MACE-MPA-0 (machine-learned potential) gives Ti4Rh (R-3m) a heat of formation of -0.35 eV per atom.

DFT-r2SCAN gives InGaZnO₄ (R3m) a heat of formation of -1.91 eV per atom.

PET-OMat-S (machine-learned potential) predicts that ordered Sr₂.₅Ca₀.₅Ag₂Li (C2/m) has a heat of formation of -0.19 eV per atom.

DFT-PBEsol predicts that GaAlO₃ (Pmn2₁) has a heat of formation of -2.36 eV per atom.

r2SCAN+rVV10 gives CuMn2InTe4 (I-42m) a heat of formation of -0.44 eV per atom.

DFT-PBEsol gives CaMgAg₄Se₈ (I-4) a heat of formation of -0.38 eV per atom.

PET-OMat-S (machine-learned potential) gives Ba₃Cr₂S₆ (I4/mmm) a heat of formation of -1.42 eV per atom.

rVV10 predicts that NiO₂ (R-3m) has a heat of formation of -0.87 eV per atom.